Calculated properties

Formula; Space group; Case; Method; Remark; Result
periclase (MgO); -; B–B defect pair (B_Mg–B_Mg), charge +2, Ci symmetry, local vibrational mode: the 8th highest of 8, shared by the defect's B and B; r²SCAN; -; "share of the mode's kinetic energy (on the other of the defect's two B) 0.30; share of the mode's kinetic energy (on one of the defect's two B) 0.28; share of the mode's kinetic energy (on an O 1.42 Å from the defect's B, the higher in share of 2 such) 0.05; share of the mode's kinetic energy (on an O 1.38 Å from the defect's B, the higher in share of 2 such) 0.05; share of the mode's kinetic energy (on an O 1.42 Å from the defect's B, the lower in share of 2 such) 0.04; share of the mode's kinetic energy (on an O 1.41 Å from the defect's B, the higher in share of 2 such) 0.04"
cubic In₂O₃; -; F in an interstitial position, charge -1, C3 symmetry, local vibrational mode: the highest of 2, mostly of atoms other than the defect's F, 2-fold degenerate; r²SCAN; may lie within the host's longitudinal optical band; "share of the mode's kinetic energy (on an O 2.45 Å from the defect's F, the highest in share of 3 such) 0.18; share of the mode's kinetic energy (on an O 2.45 Å from the defect's F, the 2nd highest in share of 3 such) 0.18; share of the mode's kinetic energy (on an O 2.45 Å from the defect's F, the 3rd highest in share of 3 such) 0.17; share of the mode's kinetic energy (on a nearby O, the highest in share of 3 such) 0.07; share of the mode's kinetic energy (on a nearby O, the 2nd highest in share of 3 such) 0.07; share of the mode's kinetic energy (on a nearby O, the 3rd highest in share of 3 such) 0.07"
4H-SiC; -; Cl–O defect pair (Cl_C–Oᵢ), 4H polytype, charge 0, Cs symmetry, local vibrational mode: the only one found about its light atoms; r²SCAN; -; "share of the mode's kinetic energy (on the defect's O) 0.45; share of the mode's kinetic energy (on a nearby C, the higher in share of 2 such) 0.21; share of the mode's kinetic energy (on a nearby C, the lower in share of 2 such) 0.21; share of the mode's kinetic energy (on a Si 1.69 Å from the defect's O, the higher in share of 2 such) 0.03; share of the mode's kinetic energy (on a Si 1.69 Å from the defect's O, the lower in share of 2 such) 0.03; angle of the motion from the c axis (for the defect's O) 90 degrees"
monoclinic HfO₂; -; Si–Ti defect pair (Si_Hf–Ti_Hf), charge -1, C1 symmetry, local vibrational mode: the 3rd highest of 3, mainly a stretch of O-Si; r²SCAN; may lie within the host's longitudinal optical band; "share of the mode's kinetic energy (on an O 1.66 Å from the defect's Si) 0.45; share of the mode's kinetic energy (on the defect's Si) 0.26; share of the mode's kinetic energy (on an O 1.64 Å from the defect's Si) 0.10; share of the mode's kinetic energy (on an O 1.73 Å from the defect's Si) 0.05; share of the mode's kinetic energy (on an O 1.65 Å from the defect's Si) 0.04"
zinc-blende GaP; F-43m; Si on Ga's site next to Si on Ga's site, charge +1, C2v symmetry, local vibrational mode: the 6th highest of 6, mostly of atoms other than the defect's Si and Si, in a phonon gap; r²SCAN; -; "share of the mode's kinetic energy (on a P 2.32 Å from the defect's Si) 0.35; share of the mode's kinetic energy (on a P 2.29 Å from the defect's Si, the higher in share of 2 such) 0.10; share of the mode's kinetic energy (on a P 2.29 Å from the defect's Si, the lower in share of 2 such) 0.09; share of the mode's kinetic energy (on a P 2.28 Å from the defect's Si, the highest in share of 4 such) 0.06; share of the mode's kinetic energy (on a P 2.28 Å from the defect's Si, the 2nd highest in share of 4 such) 0.06; share of the mode's kinetic energy (on a P 2.28 Å from the defect's Si, the 3rd highest in share of 4 such) 0.05"
zinc-blende ZnSe; F-43m; Li on Zn's site next to interstitial H, charge 0, C3v symmetry, local vibrational mode: the highest of 3, mainly a stretch of Se-H; r²SCAN; the cell may be too small; "share of the mode's kinetic energy (on the defect's H) 0.99; angle of the motion from a ⟨111⟩ direction (for the defect's H) 0 degrees"
ZB InP; -; O–O defect pair (O_P–O_P), charge 0, C2v symmetry, local vibrational mode: the 2nd highest of 5, shared by the defect's O and O; r²SCAN; -; "share of the mode's kinetic energy (on one of the defect's two O) 0.51; share of the mode's kinetic energy (on the other of the defect's two O) 0.41; angle of the motion from a ⟨111⟩ direction (for one of the defect's two O) 17 degrees"
cubic AlAs; -; O–Si defect pair (O_As–Si_Al), charge 0, C3v symmetry, local vibrational mode: the 7th highest of 8, shared by the defect's O and Si, in a phonon gap; r²SCAN; -; "share of the mode's kinetic energy (on the defect's Si) 0.36; share of the mode's kinetic energy (on the defect's O) 0.23; share of the mode's kinetic energy (on an As 2.45 Å from the defect's Si, the highest in share of 3 such) 0.04; share of the mode's kinetic energy (on an As 2.45 Å from the defect's Si, the 2nd highest in share of 3 such) 0.04; share of the mode's kinetic energy (on an As 2.45 Å from the defect's Si, the 3rd highest in share of 3 such) 0.04; share of the mode's kinetic energy (on a nearby As) 0.03"
wurtzite GaN; -; Be–S defect pair (Be_Ga–S_N), charge 0, Cs symmetry, local vibrational mode: the 5th highest of 5, mostly of atoms other than the defect's Be, in a phonon gap; r²SCAN; -; "share of the mode's kinetic energy (on an S 2.14 Å from the defect's Be) 0.45; share of the mode's kinetic energy (on a nearby Ga, the highest in share of 3 such) 0.10; share of the mode's kinetic energy (on a nearby Ga, the 2nd highest in share of 3 such) 0.09; share of the mode's kinetic energy (on a nearby Ga, the 3rd highest in share of 3 such) 0.09"